gaseous Mg(CF3)Cl, name: chloro(trifluoromethyl)magnesium by B2GP-PLYP-D3(BJ)//ωB97X-D3(BJ) (remark: not checked against measurements) => IP_vert 11.07 eV, ionization energy (adiabatic) 9.95 eV, electron affinity at the fixed neutral geometry 0.42 eV, adiabatic electron affinity 1.22 eV, VDE (anion) 1.98 eV
gaseous nacnac, name: the neutral radical of the N,N'-dimethyl-2,4-pentanediiminato ligand by PBE0-D3(BJ)//ωB97X-D3(BJ) (remark: not checked against measurements) => IP_vert 7.71 eV, AIE (cation rearranges) 4.33 eV, electron affinity at the fixed neutral geometry 1.26 eV, VDE (anion) 1.81 eV
gaseous PCl2(NHMe), name: dichloro(methylamino)phosphine by CCSD(T)//ωB97X-D3(BJ) (remark: not checked against measurements) => IP_vert 9.92 eV, ionization energy (adiabatic) 8.87 eV, EA (adiabatic, anion made up of loosely associated fragments) 1.02 eV, vertical detachment energy of the anion (weakly bound fragments) 3.59 eV
gaseous HfF4(thf), name: tetrafluoro(tetrahydrofuran)hafnium by B2GP-PLYP-D3(BJ)//ωB97X-D3(BJ) (remark: not checked against measurements) => IP_vert 11.33 eV, adiabatic ionization energy (cation is a weakly bound complex of fragments) 10.18 eV